Relaxed structures from a DFT study of F on Se's site in MgZnSe2 (P-4m2)

They can include metastable forms and reference structures, such as a clean host or a free molecule. Learned potentials proposed many of the starting structures, and made any amorphous part.

A periodic cell (FMg12Se23Zn12, charge +1), relaxed in r2SCAN+rVV10:
48
Lattice="-4.0806 -8.1612 -5.8158 4.0806 -8.1612 5.8158 -8.1612 4.0806 5.8158" pbc="T T T"
Zn -6.645 -6.128 -2.614
Se -2.045 -12.237 -1.549
Se -6.113 -8.178 -1.528
Se -2.017 -8.185 -1.483
Se -6.115 -4.073 -1.528
Se -2.015 -4.052 -1.475
Mg -0.024 -16.07 -0.009
Mg -0.033 -12.498 0.002
Mg -4.078 -8.115 0.03
Mg -8.169 -4.093 0.022
Mg -4.08 -4.137 0.033
Mg 0.031 -8.269 0.079
Mg 0.042 -3.973 0.072
F -0.092 -14.288 0.654
Se -0.001 -10.388 1.516
Se -4.098 -10.193 1.494
Se -8.131 -6.13 1.525
Se -0.003 -6.12 1.477
Se -4.057 -2.054 1.5
Se -8.058 -2.018 1.502
Se 0.035 -1.851 1.509
Se -4.095 -6.127 1.578
Zn -2.06 -10.196 2.85
Zn -2.01 -2.052 2.849
Zn -6.109 -10.2 2.915
Zn -10.165 -6.125 2.881
Zn -2.011 -6.12 2.894
Zn 2.01 -6.123 2.89
Zn -6.031 -2.042 2.946
Zn -6.132 -6.132 2.964
Zn -9.598 -2.037 3.308
Se -6.122 -12.227 4.316
Se -6.144 -8.185 4.325
Se -2.042 -8.179 4.255
Se 2.029 -8.163 4.279
Se -6.132 -4.081 4.317
Se -2.039 -4.066 4.257
Se -6.109 0.011 4.313
Mg -0.013 -8.195 5.781
Mg -4.077 -8.125 5.787
Mg -4.067 -4.065 5.806
Mg -0.005 -4.044 5.77
Mg -4.077 -0.035 5.853
Se -4.098 -6.112 7.329
Se -0.104 -6.115 7.281
Se -4.078 -2.059 7.366
Zn -6.124 -6.113 8.699
Zn -2.115 -6.111 8.756

A periodic cell (FMg12Se23Zn12, charge -1), relaxed in r2SCAN+rVV10 with forces of up to 0.11 eV/Å left:
48
Lattice="-4.0806 -8.1612 -5.8158 4.0806 -8.1612 5.8158 -8.1612 4.0806 5.8158" pbc="T T T"
Zn -2.08 -10.149 -2.88
Zn -5.347 -6.095 -2.754
Zn -2.87 -6.097 -2.752
Se -2.063 -12.231 -1.554
Se -2.06 -8.163 -1.458
Se -2.041 -4.058 -1.46
Se -6.11 -8.149 -1.439
Se -6.107 -4.053 -1.41
Mg -8.171 -8.156 0.034
Mg -0.012 -8.245 0.037
Mg -0.006 -3.995 0.048
Mg -4.036 -12.314 0.067
Mg -4.076 -8.216 0.078
Mg -8.165 -3.997 0.093
Mg -4.062 -3.978 0.082
F 0.049 -14.321 0.174
Se 0.047 -10.384 1.49
Se -4.066 -6.099 1.537
Se -0.001 -6.125 1.501
Se -0.036 -1.87 1.517
Se -4.01 -10.252 1.58
Se -8.181 -6.103 1.553
Se -4.16 -1.98 1.64
Se -8.455 -2.017 1.659
Zn -6.067 -10.219 2.94
Zn -6.118 -6.102 2.918
Zn -2.026 -6.123 2.931
Zn 2.031 -6.133 2.911
Zn -6.323 -2.019 2.907
Zn -1.949 -10.242 2.97
Zn -2.057 -1.987 2.973
Se 2.015 -8.207 4.241
Se -6.047 -12.289 4.274
Se -1.987 -8.166 4.326
Se -6.059 -8.148 4.287
Se -6.135 -4.07 4.319
Se -1.996 -4.075 4.319
Se -6.133 0.02 4.319
Mg -8.148 -12.095 5.695
Mg -8.143 -8.376 5.734
Mg -4.063 -4.09 5.822
Mg -4.045 -8.236 5.87
Mg 0.053 -8.12 5.886
Se -3.959 -6.141 7.345
Se 0.337 -6.133 7.445
Se -4.055 -2.052 7.37
Zn -6.053 -6.188 8.698
Zn -1.815 -6.148 8.674

A periodic cell (FMg12Se23Zn12, atomic moments summing to 0.4 μB), relaxed in r2SCAN+rVV10 with forces of up to 0.13 eV/Å left:
48
Lattice="-4.0806 -8.1612 -5.8158 4.0806 -8.1612 5.8158 -8.1612 4.0806 5.8158" pbc="T T T"
Zn -2.037 -10.191 -2.897
Zn -2.144 -6.115 -2.828
Zn -6.204 -6.12 -2.73
Se -2.037 -12.24 -1.536
Se -6.109 -8.19 -1.481
Se -2.027 -8.185 -1.477
Se -2.027 -4.05 -1.467
Se -6.114 -4.047 -1.481
Mg -4.061 -12.237 -0.002
Mg -8.171 -8.171 0.032
Mg -4.061 -8.158 0.036
Mg 0.013 -8.232 0.046
Mg -8.174 -4.057 0.042
Mg -4.066 -4.072 0.042
Mg 0.017 -4.005 0.048
F -0.039 -14.288 0.494
Se 0.018 -10.353 1.509
Se -4.071 -10.211 1.538
Se -8.155 -6.117 1.538
Se 0.007 -6.121 1.51
Se 0.013 -1.888 1.514
Se -4.081 -6.119 1.552
Se -8.23 -2.025 1.577
Se -4.094 -2.028 1.562
Zn -6.107 -10.208 2.924
Zn -2.016 -10.201 2.889
Zn -6.124 -6.125 2.936
Zn -2.021 -6.129 2.906
Zn 2.034 -6.124 2.913
Zn -6.157 -2.032 2.929
Zn -2.021 -2.038 2.895
Se -6.104 -12.248 4.299
Se -6.11 -8.171 4.301
Se -2.02 -8.172 4.288
Se 2.043 -8.172 4.278
Se -6.127 -4.081 4.308
Se -2.017 -4.077 4.281
Se -6.12 0.015 4.309
Mg -8.16 -12.028 5.807
Mg -8.158 -8.383 5.814
Mg -4.069 -8.176 5.822
Mg 0.021 -8.176 5.818
Mg -4.066 -4.079 5.809
Se -4.063 -6.123 7.339
Se 0.059 -6.124 7.352
Se -4.073 -2.054 7.356
Zn -6.11 -6.138 8.727
Zn -2.026 -6.12 8.727

A periodic cell (FMg12Se23Zn12, atomic moments summing to 0.4 μB), relaxed in r2SCAN+rVV10 with forces of up to 0.11 eV/Å left:
48
Lattice="-4.0806 -8.1612 -5.8158 4.0806 -8.1612 5.8158 -8.1612 4.0806 5.8158" pbc="T T T"
Zn -6.027 -6.144 -3.013
Se -2.051 -12.27 -1.493
Se -6.15 -8.166 -1.504
Se -2.056 -8.2 -1.475
Se -6.147 -4.115 -1.509
Se -2.059 -4.065 -1.467
Mg -4.14 -8.173 0.031
Mg -8.183 -4.129 -0.004
Mg -4.143 -4.107 0.035
Mg -0.009 -16.095 0.06
Mg -0.004 -12.5 0.052
Mg 0.006 -8.264 0.071
Mg 0.005 -4.014 0.077
F 0.279 -14.297 0.563
Se -0.013 -10.37 1.537
Se -4.093 -10.223 1.538
Se -8.157 -6.144 1.549
Se -0.012 -6.142 1.519
Se -8.133 -2.059 1.525
Se -4.071 -2.056 1.546
Se 0.007 -1.911 1.545
Se -4.092 -6.141 1.555
Zn -2.059 -10.252 2.929
Zn -6.12 -10.226 2.94
Zn 2.027 -10.191 2.91
Zn -10.187 -6.162 2.914
Zn -6.124 -6.145 2.945
Zn -2.04 -6.144 2.921
Zn 2.017 -6.144 2.928
Zn -6.082 -2.053 2.949
Zn -2.031 -2.033 2.943
Zn -9.804 -2.048 3.226
Se -6.151 -12.265 4.316
Se -6.14 -8.178 4.312
Se -2.052 -8.194 4.284
Se 2.023 -8.172 4.33
Se -6.14 -4.1 4.321
Se -2.045 -4.097 4.286
Se -6.147 -0.014 4.325
Mg -4.095 -8.158 5.809
Mg -0.032 -8.165 5.842
Mg -4.079 -4.091 5.829
Mg -0.024 -4.114 5.841
Mg -4.09 -0.035 5.843
Se -4.112 -6.138 7.352
Se -0.055 -6.142 7.369
Se -4.093 -2.071 7.373
Zn -2.076 -6.131 8.747

A periodic cell (FMg12Se23Zn12, atomic moments summing to 0.4 μB), relaxed in r2SCAN+rVV10 with forces of up to 0.18 eV/Å left:
48
Lattice="-4.0806 -8.1612 -5.8158 4.0806 -8.1612 5.8158 -8.1612 4.0806 5.8158" pbc="T T T"
Zn -6.121 -6.08 -3.088
Zn -2.032 -10.235 -2.895
Se -6.165 -8.099 -1.575
Se -6.161 -4.089 -1.554
Se -2.008 -12.26 -1.461
Se -2.09 -8.145 -1.544
Se -2.094 -4.053 -1.535
Mg -8.203 -4.1 -0.051
Mg -0.032 -8.222 0.015
Mg -4.158 -8.131 -0.017
Mg -4.16 -4.088 0.004
Mg -0.03 -4.015 0.029
Mg 0.045 -16.052 0.124
Mg 0.005 -12.572 0.182
Se -0.023 -10.32 1.51
Se -4.11 -10.181 1.5
Se -8.182 -6.11 1.518
Se -4.12 -6.117 1.54
Se -0.019 -6.12 1.502
Se -8.13 -2.021 1.456
Se -4.089 -2.03 1.511
Se 0.007 -1.92 1.527
Zn -6.141 -10.184 2.905
Zn -2.07 -10.212 2.891
Zn 2.005 -10.128 2.901
Zn -6.164 -6.129 2.933
Zn -2.055 -6.103 2.89
Zn 2.017 -6.098 2.912
Zn -6.112 -2.024 2.908
Zn -2.048 -1.998 2.906
Zn -9.906 -2.008 3.051
Se -2.05 -8.156 4.249
Se -6.177 -12.232 4.278
Se -6.196 -8.163 4.309
Se 2.072 -8.113 4.344
Se -6.163 -4.066 4.285
Se -2.056 -4.054 4.261
Se -6.176 0.014 4.285
Mg -4.108 -8.115 5.75
Mg -0.024 -8.141 5.803
Mg -0.027 -4.078 5.807
Mg -4.102 -4.045 5.795
Mg -4.109 0.018 5.789
F -7.592 -10.239 6.597
Se -4.149 -6.097 7.313
Se -0.125 -6.112 7.32
Se -4.107 -2.014 7.329
Zn -2.132 -6.102 8.716

A periodic cell (FMg24Se47Zn24, charge +1), relaxed in r2SCAN+rVV10:
96
Lattice="0 8.1612 11.6317 8.1612 -12.2419 0 8.1612 12.2419 0" pbc="T T T"
Mg 8.163 -11.975 0.046
Mg 8.161 -8.431 0.034
Mg 8.165 -4.192 0.029
Mg 4.092 -4.08 0.003
Mg 12.238 -4.085 0.002
Mg 8.164 -0.038 0.029
Mg 8.163 4.119 0.017
Mg 8.164 8.267 0.03
F 8.151 -10.201 0.746
Se 8.167 -6.307 1.514
Se 8.165 -2.106 1.527
Se 4.094 -2.046 1.54
Se 12.232 -2.049 1.535
Se 4.143 2.042 1.488
Se 8.165 2.045 1.514
Se 12.186 2.039 1.485
Se 4.096 6.12 1.541
Se 12.241 6.12 1.531
Se 8.167 6.179 1.525
Se 8.167 10.378 1.514
Zn 6.124 -6.107 2.877
Zn 10.207 -6.106 2.879
Zn 6.137 -2.057 2.922
Zn 10.192 -2.058 2.922
Zn 6.178 2.041 2.935
Zn 10.154 2.042 2.936
Zn 6.142 6.132 2.926
Zn 10.198 6.127 2.914
Zn 6.122 10.186 2.872
Zn 10.207 10.186 2.878
Zn 2.538 2.05 3.231
Zn 13.781 2.044 3.235
Se 6.127 -4.105 4.292
Se 10.197 -4.105 4.294
Se 2.032 -0.007 4.309
Se 6.121 -0.009 4.296
Se 10.213 -0.008 4.297
Se 14.295 -0.013 4.311
Se 2.041 4.098 4.327
Se 6.12 4.086 4.306
Se 10.216 4.087 4.307
Se 14.289 4.097 4.323
Se 6.132 8.182 4.289
Se 10.195 8.175 4.286
Mg 8.161 -4.085 5.825
Mg 8.167 -0.015 5.824
Mg 8.168 4.072 5.833
Mg 4.086 8.152 5.811
Mg 8.164 8.165 5.826
Mg 12.239 8.15 5.81
Mg 4.103 -0.021 5.857
Mg 12.228 -0.028 5.859
Mg 4.109 4.104 5.881
Mg 12.226 4.098 5.879
Mg 8.163 12.274 5.874
Mg 8.162 16.305 5.878
Se 8.169 -2.05 7.348
Se 8.169 2.023 7.347
Se 8.165 6.12 7.346
Se 8.161 10.205 7.349
Se 8.167 -6.115 7.356
Se 4.094 2.032 7.367
Se 12.239 2.026 7.364
Se 4.083 6.148 7.38
Se 12.246 6.141 7.375
Se 4.089 10.172 7.358
Se 12.238 10.175 7.352
Se 8.166 14.29 7.397
Zn 6.115 -2.048 8.722
Zn 10.214 -2.05 8.733
Zn 10.188 2.019 8.748
Zn 6.14 6.116 8.745
Zn 10.191 6.11 8.743
Zn 6.129 10.196 8.744
Zn 10.197 10.194 8.736
Zn 6.148 2.027 8.75
Zn 2.031 6.137 8.755
Zn 14.3 6.134 8.751
Zn 6.109 14.289 8.761
Zn 10.222 14.29 8.765
Se 6.142 -0.025 10.124
Se 10.184 -0.027 10.132
Se 2.041 4.098 10.133
Se 6.137 4.067 10.123
Se 10.194 4.062 10.119
Se 14.289 4.096 10.129
Se 2.026 8.179 10.143
Se 6.136 8.156 10.124
Se 10.189 8.156 10.119
Se 14.305 8.181 10.133
Se 6.126 12.239 10.122
Se 10.199 12.234 10.12
Mg 4.086 8.123 11.619
Mg 12.241 8.122 11.61
Mg 4.076 12.276 11.617
Mg 12.248 12.273 11.61

A periodic cell (FMg24Se47Zn24, charge -1), relaxed in r2SCAN+rVV10:
96
Lattice="0 8.1612 11.6317 8.1612 -12.2419 0 8.1612 12.2419 0" pbc="T T T"
Mg 8.163 -4.173 0.03
Mg 4.082 -4.086 0.012
Mg 12.236 -4.089 0.016
Mg 8.162 -0.01 0.037
Mg 8.161 4.067 0.022
Mg 8.159 8.247 0.02
Mg 4.063 0.058 0.07
Mg 12.264 0.055 0.067
Mg 4.065 4.007 0.054
Mg 12.269 4.008 0.054
F 8.189 -10.208 0.191
Se 8.17 -6.288 1.494
Se 8.162 -2.091 1.528
Se 4.072 -2.042 1.538
Se 12.254 -2.042 1.533
Se 4.066 6.1 1.53
Se 12.261 6.103 1.527
Se 8.162 6.158 1.501
Se 8.157 10.36 1.485
Se 3.844 2.039 1.621
Se 8.171 2.035 1.561
Se 12.492 2.036 1.626
Zn 5.99 2.038 2.829
Zn 10.34 2.037 2.842
Zn 6.147 -6.178 2.922
Zn 10.186 -6.179 2.933
Zn 6.114 -2.05 2.919
Zn 10.21 -2.051 2.912
Zn 6.119 6.119 2.892
Zn 10.207 6.122 2.889
Zn 6.139 10.243 2.923
Zn 10.178 10.245 2.92
Zn 1.182 2.035 3.03
Zn 15.042 2.04 3.005
Se 6.131 -4.105 4.283
Se 10.199 -4.102 4.283
Se 6.115 0.012 4.268
Se 10.209 0.006 4.271
Se 2.023 4.065 4.334
Se 6.12 4.068 4.261
Se 10.205 4.073 4.263
Se 14.297 4.083 4.349
Se 6.135 8.162 4.272
Se 10.191 8.166 4.273
Se 6.134 12.229 4.334
Se 10.174 12.237 4.326
Mg 8.165 -4.08 5.821
Mg 4.07 0.003 5.799
Mg 8.16 0.01 5.79
Mg 12.243 -0.004 5.811
Mg 4.084 4.062 5.804
Mg 8.16 4.077 5.79
Mg 12.236 4.072 5.808
Mg 4.089 8.148 5.802
Mg 8.162 8.15 5.819
Mg 12.237 8.15 5.801
Mg 0.002 4.122 5.874
Mg 8.155 12.172 5.867
Se 8.168 -2.028 7.334
Se 4.076 2.03 7.347
Se 8.163 2.043 7.331
Se 12.252 2.036 7.342
Se 4.101 6.109 7.338
Se 8.162 6.108 7.348
Se 12.227 6.116 7.344
Se 4.092 10.187 7.331
Se 12.233 10.195 7.326
Se 8.162 -6.085 7.388
Se 8.165 10.15 7.398
Se 8.163 14.262 7.354
Zn 6.113 -2.04 8.711
Zn 10.216 -2.044 8.725
Zn 6.119 2.035 8.721
Zn 10.209 2.04 8.713
Zn 2.065 6.114 8.734
Zn 6.127 6.122 8.748
Zn 10.198 6.122 8.748
Zn 14.263 6.116 8.733
Zn 6.126 14.259 8.745
Zn 10.199 14.254 8.745
Zn 6.11 10.176 8.755
Zn 10.221 10.18 8.757
Se 6.1 0 10.086
Se 10.236 0.012 10.083
Se 2.039 4.071 10.117
Se 6.13 4.069 10.119
Se 10.197 4.069 10.117
Se 14.279 4.074 10.121
Se 2.081 8.148 10.091
Se 14.248 8.157 10.09
Se 6.109 12.222 10.138
Se 10.221 12.22 10.144
Se 6.108 8.147 10.155
Se 10.219 8.148 10.155
Mg 8.164 -3.895 11.549
Mg 8.171 -0.197 11.56

A periodic cell (FMg24Se47Zn24, atomic moments summing to 0.4 μB), relaxed in r2SCAN+rVV10:
96
Lattice="0 8.1612 11.6317 8.1612 -12.2419 0 8.1612 12.2419 0" pbc="T T T"
Mg 8.163 -4.174 0.019
Mg 4.08 -4.079 0.001
Mg 12.234 -4.089 0.004
Mg 4.067 0.026 0.037
Mg 8.156 -0.019 0.027
Mg 12.256 0 0.009
Mg 4.065 4.051 0.026
Mg 8.156 4.099 0.008
Mg 8.159 8.248 0.013
F 8.002 -10.207 0.476
Se 8.166 -6.278 1.495
Se 8.161 -2.09 1.518
Se 4.08 -2.044 1.531
Se 12.24 -2.043 1.527
Se 8.169 2.047 1.53
Se 12.319 2.044 1.542
Se 4.075 6.113 1.526
Se 12.246 6.116 1.524
Se 8.158 6.166 1.509
Se 8.164 10.351 1.488
Se 3.984 2.044 1.577
Zn 6.138 -6.108 2.876
Zn 10.194 -6.139 2.909
Zn 10.194 -2.052 2.909
Zn 6.123 -2.048 2.909
Zn 6.079 2.044 2.883
Zn 1.799 2.051 2.925
Zn 10.214 2.05 2.903
Zn 6.121 6.122 2.898
Zn 10.195 6.131 2.894
Zn 6.135 10.186 2.872
Zn 10.194 10.21 2.902
Zn 14.181 2.049 3.134
Se 6.126 -4.097 4.285
Se 10.194 -4.094 4.283
Se 2.036 -0.02 4.311
Se 6.127 0 4.277
Se 10.214 0.004 4.274
Se 2.046 4.104 4.331
Se 6.127 4.083 4.28
Se 10.212 4.091 4.282
Se 14.313 4.124 4.336
Se 6.127 8.169 4.278
Se 10.191 8.165 4.281
Se 6.151 12.203 4.319
Mg 8.161 -4.08 5.821
Mg 4.088 0 5.811
Mg 8.165 0 5.803
Mg 12.236 -0.006 5.826
Mg 4.099 4.08 5.833
Mg 8.163 4.079 5.813
Mg 12.231 4.087 5.837
Mg 4.08 8.151 5.805
Mg 8.158 8.157 5.819
Mg 12.235 8.157 5.803
Mg 0.035 4.088 5.872
Mg 8.192 12.217 5.86
Se 8.162 -2.036 7.339
Se 8.166 2.035 7.334
Se 12.238 2.035 7.343
Se 8.162 6.118 7.347
Se 12.233 6.129 7.349
Se 4.087 10.19 7.338
Se 12.231 10.195 7.334
Se 8.16 -6.101 7.369
Se 4.086 2.03 7.352
Se 4.086 6.127 7.354
Se 8.158 10.174 7.374
Se 8.162 14.269 7.367
Zn 6.11 -2.039 8.712
Zn 10.209 -2.042 8.726
Zn 6.13 2.039 8.731
Zn 10.193 2.029 8.739
Zn 2.044 6.134 8.748
Zn 6.126 6.12 8.741
Zn 10.193 6.121 8.742
Zn 14.275 6.122 8.739
Zn 6.113 10.192 8.748
Zn 10.206 10.188 8.741
Zn 6.112 14.281 8.741
Zn 10.21 14.275 8.743
Se 6.119 0.001 10.094
Se 10.196 -0.01 10.116
Se 2.035 4.085 10.117
Se 6.13 4.072 10.121
Se 10.193 4.073 10.115
Se 14.281 4.086 10.121
Se 2.035 8.176 10.128
Se 6.113 8.154 10.136
Se 10.203 8.153 10.138
Se 14.271 8.165 10.097
Se 6.107 12.24 10.123
Se 10.207 12.23 10.125
Mg 8.139 -3.86 11.625
Mg 8.145 -0.231 11.628
Mg 12.259 12.241 11.629

A periodic cell (FMg12Se23Zn12, charge +1), relaxed in r2SCAN+rVV10 with forces of up to 0.10 eV/Å left:
48
Lattice="-4.0806 -8.1612 -5.8158 4.0806 -8.1612 5.8158 -8.1612 4.0806 5.8158" pbc="T T T"
Zn -6.658 -6.124 -2.59
Se -2.039 -12.251 -1.531
Se -6.131 -8.177 -1.515
Se -2.041 -8.176 -1.506
Se -6.114 -4.067 -1.525
Se -2.049 -4.043 -1.496
Mg 0.002 -16.063 0.006
Mg 0.002 -12.502 0.002
Mg -4.084 -12.209 -0.032
Mg -4.089 -8.115 0.031
Mg -8.186 -4.092 0.013
Mg -4.088 -4.122 0.046
Mg 0.014 -8.254 0.061
Mg 0.012 -3.979 0.062
F 0.042 -14.28 0.682
Se -0.002 -10.379 1.508
Se -4.079 -10.187 1.501
Se -8.154 -6.126 1.519
Se -0.01 -6.115 1.487
Se -4.077 -2.054 1.528
Se -8.104 -2.018 1.486
Se 0.017 -1.859 1.517
Se -4.093 -6.124 1.579
Zn -6.107 -10.203 2.89
Zn -2.046 -10.185 2.862
Zn -10.182 -6.138 2.886
Zn -6.144 -6.137 2.944
Zn -2.015 -6.122 2.908
Zn 2.009 -6.125 2.899
Zn -2.027 -2.056 2.871
Zn -6.087 -2.039 2.937
Zn -9.681 -2.027 3.256
Se -6.124 -12.228 4.297
Se -6.129 -8.19 4.296
Se -2.027 -8.179 4.269
Se 2.042 -8.157 4.295
Se -6.143 -4.083 4.295
Se -2.04 -4.069 4.27
Se -6.137 0.014 4.305
Mg 0.002 -8.2 5.798
Mg -4.076 -8.122 5.771
Mg -4.084 -4.061 5.796
Mg -4.112 -0.037 5.856
Se -4.109 -6.112 7.313
Se -0.093 -6.12 7.293
Se -4.088 -2.063 7.359
Zn -6.128 -6.095 8.69
Zn -2.134 -6.112 8.744

A periodic cell (FMg12Se23Zn12, charge +1), relaxed in HSE06:
48
Lattice="-4.0806 -8.1612 -5.8158 4.0806 -8.1612 5.8158 -8.1612 4.0806 5.8158" pbc="T T T"
Zn -6.633 -6.126 -2.613
Se -2.044 -12.245 -1.542
Se -6.112 -8.177 -1.523
Se -2.02 -8.185 -1.481
Se -6.115 -4.072 -1.521
Se -2.02 -4.051 -1.473
Mg -0.017 -16.065 -0.009
Mg -0.024 -12.502 0.001
Mg -4.08 -8.12 0.03
Mg -8.169 -4.087 0.024
Mg -4.082 -4.132 0.036
Mg 0.03 -8.273 0.078
Mg 0.04 -3.969 0.072
F -0.075 -14.287 0.662
Se 0 -10.396 1.511
Se -4.091 -10.194 1.495
Se -8.135 -6.127 1.522
Se -0.007 -6.119 1.473
Se -4.055 -2.051 1.501
Se -8.074 -2.019 1.504
Se 0.034 -1.845 1.505
Se -4.095 -6.128 1.571
Zn -6.106 -10.2 2.91
Zn -2.054 -10.196 2.853
Zn -10.17 -6.129 2.885
Zn -2.014 -6.121 2.897
Zn 2.009 -6.125 2.888
Zn -2.009 -2.052 2.855
Zn -6.038 -2.04 2.942
Zn -6.134 -6.135 2.963
Zn -9.647 -2.036 3.282
Se -6.117 -12.224 4.317
Se -6.137 -8.19 4.325
Se -2.041 -8.179 4.26
Se 2.033 -8.162 4.281
Se -6.13 -4.081 4.319
Se -2.038 -4.067 4.261
Se -6.109 0.014 4.314
Mg -0.01 -8.193 5.781
Mg -4.074 -8.128 5.789
Mg -4.065 -4.067 5.807
Mg -0.005 -4.045 5.773
Mg -4.077 -0.034 5.856
Se -4.099 -6.113 7.325
Se -0.089 -6.116 7.282
Se -4.078 -2.06 7.359
Zn -6.124 -6.112 8.7
Zn -2.114 -6.105 8.751

A periodic cell (FMg12Se23Zn12, net moment 1 μB), relaxed in HSE06:
48
Lattice="-4.0806 -8.1612 -5.8158 4.0806 -8.1612 5.8158 -8.1612 4.0806 5.8158" pbc="T T T"
Zn -2.038 -10.183 -2.896
Zn -2.177 -6.114 -2.832
Zn -6.198 -6.115 -2.717
Se -2.033 -12.24 -1.538
Se -6.1 -8.195 -1.482
Se -2.027 -8.183 -1.469
Se -6.101 -4.041 -1.468
Se -2.03 -4.048 -1.467
Mg -4.055 -12.239 -0.006
Mg -8.165 -8.172 0.031
Mg -4.055 -8.158 0.04
Mg 0.017 -8.238 0.045
Mg -8.174 -4.055 0.043
Mg 0.012 -4 0.047
Mg -4.055 -4.072 0.05
F -0.058 -14.289 0.483
Se 0.024 -10.361 1.503
Se -4.066 -10.215 1.528
Se -8.157 -6.119 1.529
Se 0.003 -6.122 1.491
Se 0.014 -1.88 1.509
Se -4.08 -6.119 1.554
Se -8.245 -2.029 1.573
Se -4.105 -2.027 1.558
Zn -6.1 -10.203 2.924
Zn -2.011 -10.199 2.888
Zn -6.128 -6.123 2.936
Zn -2.015 -6.124 2.909
Zn 2.023 -6.128 2.908
Zn -6.171 -2.034 2.928
Zn -2.024 -2.046 2.888
Se -6.103 -12.246 4.301
Se -6.111 -8.167 4.31
Se -2.021 -8.17 4.296
Se 2.041 -8.175 4.281
Se -6.122 -4.081 4.315
Se -2.021 -4.077 4.295
Se -6.119 0.01 4.32
Mg -8.16 -12.027 5.801
Mg -8.16 -8.387 5.811
Mg -4.07 -8.183 5.826
Mg 0.021 -8.175 5.82
Mg -4.068 -4.077 5.815
Se -4.051 -6.126 7.328
Se 0.071 -6.121 7.349
Se -4.072 -2.051 7.358
Zn -6.102 -6.141 8.721
Zn -2.02 -6.123 8.73

A periodic cell (FMg12Se23Zn12, charge -1), relaxed in HSE06:
48
Lattice="-4.0806 -8.1612 -5.8158 4.0806 -8.1612 5.8158 -8.1612 4.0806 5.8158" pbc="T T T"
Zn -2.079 -10.144 -2.882
Zn -5.359 -6.097 -2.753
Zn -2.856 -6.098 -2.752
Se -2.063 -12.231 -1.56
Se -2.049 -8.164 -1.45
Se -6.11 -8.156 -1.428
Se -6.11 -4.05 -1.401
Se -2.037 -4.055 -1.445
Mg -8.169 -8.155 0.037
Mg -0.007 -8.243 0.041
Mg 0 -3.997 0.049
Mg -4.031 -12.306 0.063
Mg -4.071 -8.214 0.075
Mg -8.169 -4.007 0.088
Mg -4.063 -3.984 0.084
F 0.039 -14.316 0.173
Se 0.045 -10.385 1.488
Se -4.064 -6.103 1.54
Se -0.003 -6.124 1.502
Se -0.035 -1.868 1.511
Se -4.015 -10.246 1.578
Se -8.18 -6.106 1.553
Se -8.437 -2.022 1.641
Se -4.158 -1.986 1.635
Zn -6.07 -10.218 2.938
Zn -6.116 -6.102 2.917
Zn -2.026 -6.124 2.935
Zn 2.031 -6.134 2.907
Zn -6.319 -2.02 2.917
Zn -1.954 -10.246 2.969
Zn -2.056 -1.985 2.971
Se 2.012 -8.208 4.238
Se -6.052 -12.285 4.274
Se -1.989 -8.169 4.329
Se -6.06 -8.147 4.285
Se -6.131 -4.074 4.325
Se -1.995 -4.075 4.322
Se -6.128 0.018 4.326
Mg -8.153 -12.087 5.695
Mg -8.147 -8.376 5.729
Mg -4.06 -4.088 5.823
Mg -4.05 -8.229 5.867
Mg 0.053 -8.126 5.884
Se -3.962 -6.137 7.341
Se 0.321 -6.132 7.432
Se -4.056 -2.051 7.365
Zn -6.055 -6.193 8.7
Zn -1.822 -6.147 8.68

A periodic cell (FMg12Se23Zn12, net moment 1 μB), relaxed in HSE06:
48
Lattice="-4.0806 -8.1612 -5.8158 4.0806 -8.1612 5.8158 -8.1612 4.0806 5.8158" pbc="T T T"
Zn -2.152 -6.116 -2.994
Zn -2.02 -10.163 -2.873
Zn -6.524 -6.127 -2.634
Se -2.012 -12.236 -1.539
Se -6.097 -8.188 -1.5
Se -1.998 -8.15 -1.489
Se -6.096 -4.064 -1.506
Se -2.005 -4.085 -1.487
Mg 0 -16.082 0.029
Mg -0.003 -12.485 0.036
Mg -4.048 -12.212 -0.036
Mg 0.023 -8.234 0.038
Mg -4.022 -8.143 0.013
Mg -4.029 -4.098 0.022
Mg 0.017 -3.998 0.039
Mg -8.152 -8.18 0.053
Mg -8.148 -4.048 0.054
F -0.255 -14.285 0.551
Se 0.026 -10.354 1.503
Se -4.085 -10.202 1.514
Se -8.142 -6.12 1.535
Se 0.021 -6.118 1.485
Se -4.066 -2.044 1.53
Se 0.044 -1.879 1.505
Se -4.08 -6.125 1.552
Se -8.118 -2.024 1.556
Zn -6.101 -10.204 2.937
Zn -2.023 -10.195 2.854
Zn 2.038 -10.238 2.937
Zn -2.002 -6.118 2.888
Zn 2.025 -6.128 2.917
Zn -2 -2.052 2.853
Zn -6.102 -2.037 2.939
Zn -6.122 -6.131 2.951
Se -6.104 -12.24 4.329
Se -6.119 -8.177 4.334
Se -2.021 -8.17 4.268
Se 2.057 -8.174 4.286
Se -6.106 -4.083 4.324
Se -2.02 -4.072 4.281
Se -6.098 0.011 4.331
Mg -4.052 -8.184 5.822
Mg 0.019 -8.199 5.79
Mg -4.056 -4.08 5.819
Se -4.09 -6.128 7.33
Se -0.05 -6.119 7.299
Se -4.064 -2.059 7.366
Zn -2.098 -6.118 8.753
